First-principles data

monoclinic MgNa2SiS4 [No. 15]; r²SCAN+rVV10; ρ_calc 2.18 g/cm3; E_hull (compound itself excluded from the hull) 48 meV per atom; energy of cohesion 3.92 eV per atom
Ni3PtAl4 [P4/mmm]; r²SCAN; ρ_calc 8.01 g/cm3; E_hull (compound itself excluded from the hull) 37 meV per atom; energy of cohesion 5.00 eV per atom; total DOS at the Fermi energy 0.39 per eV per atom
CrTiO2N [P-1]; r²SCAN; ρ_calc 4.83 g/cm3; energy of cohesion 6.01 eV per atom
monoclinic ordered Ge0.75Si0.25S2 [No. 5]; optB86b-vdW; ρ_calc 2.87 g/cm3; E_hull (compound itself excluded from the hull) 21 meV per atom